First-principles data

Task: estimate the hybrid DFT (HSE06) result for Nb3SBr3Cl4 in P3m1.
Answer: calculated electronic band gap 1.62 eV

Q: What does DFT (r2SCAN) give for NaSi6 in No. 63?
A: The Si 3p orbital occupancy per atom is 2.9 and the centroid of the occupied Si 3p PDOS (E_F = 0) is -4.71 eV.

Q: What does r²SCAN+rVV10 give for Ag4CuSe4 in No. 1?
A: The zz component of the Cu electric-field-gradient tensor in its principal axis system is -1.47 ×10²¹ V/m², the Cu quadrupolar asymmetry parameter η_Q is 0.85, the magnitude of e²qQ/h at the Cu site is 7.80 MHz and the highest Cu NQR frequency is 4.34 MHz.

Q: What does r²SCAN+rVV10 give for Ac4N2Te2Se in No. 12?
A: The calculated smallest direct gap including spin–orbit coupling (SOC) is 1.08 eV.

Task: estimate the DFT (r2SCAN) result for MgRu2Si in No. 225.
Answer: elastic constant C11 336 GPa, elastic constant C12 150 GPa and elastic constant C44 94.2 GPa

Task: estimate the DFT (r2SCAN) result for SrSc4Si5O17 in P21/m.
Answer: energy above the convex hull 0.0 meV atom⁻¹, E_coh 6.73 eV/atom and ρ 3.53 g/cm3

Q: What does hybrid DFT (HSE06) give for Y2MnCrO6 in No. 14?
A: The calculated electronic band gap is 2.70 eV.

Task: estimate the DFT (r2SCAN) result for Fe5Co3 in No. 5.
Answer: bulk resistivity times mean free path along the axis where the product is largest 11.0 ×10⁻¹⁶ Ω m² and spin polarisation of the current 71 %

Task: estimate the r²SCAN+rVV10 result for CeHBr2 in No. 194.
Answer: separation of the two highest valence bands in the VBM spin channel 0.00 eV

Task: estimate the r²SCAN+rVV10 result for Ba2AuUS5 in No. 36.
Answer: N(E_F) with SOC 0.37 per eV per atom

Q: What does r²SCAN+U give for BaW(PO4)2 in No. 12?
A: The ΔE_f is -2.69 eV/atom.

Q: What does DFT (r2SCAN) give for Pd14CuSb in No. 38?
A: The free-carrier plasma frequency is 3.22 eV, the v_F,rms is 2.28 ×10⁵ m/s, the ρ_0 × λ is 13.1 ×10⁻¹⁶ Ω m², the min. plasma freq. is 2.50 eV, the maximum plasma energy ħω_p is 3.68 eV and the resistivity × MFP along the best axis is 10.2 ×10⁻¹⁶ Ω m².

Q: What does DFT (r2SCAN) give for YMg6Hf in No. 65?
A: The unscreened Drude ħω_p is 3.50 eV, the lowest principal unscreened plasma frequency is 3.13 eV, the lowest plasmon energy ħω_pl is 11.89 eV, the −Re(ε)/Im(ε) at a wavelength of 633 nm is 0.20, the α_s (opaque sample) is 39 % and the fraction of daylight transmitted by a 10-nm-thick film is 26 %.

Q: What does r²SCAN+rVV10 give for CsRbPo4 in P4/mmm?
A: The magnitude of e²qQ/h at the Rb site is 11.6 MHz, the highest Rb NQR frequency is 5.81 MHz, the zz component of the Po electric-field-gradient tensor in its principal axis system is -152 ×10²¹ V/m² and the Po quadrupolar asymmetry parameter η_Q is 0.00.

Task: estimate the r²SCAN+rVV10 result for C8H10FeO4 in No. 2.
Answer: electron effective mass for density of states calculations 22 m_0, effective density of states for electrons at T = 300 K 2.7e+21 cm^-3, ΔE to next CB (same spin) 0.01 eV, hole effective mass 37 m_0, m_h* (∥ layers) 25 m_0 and valence-band density-of-states effective mass 12 m_0

Task: estimate the DFT (r2SCAN) result for PtAu2Sn2Sb2 in No. 12.
Answer: real dielectric function ε_1(633 nm) -11 and ε″(633 nm) 25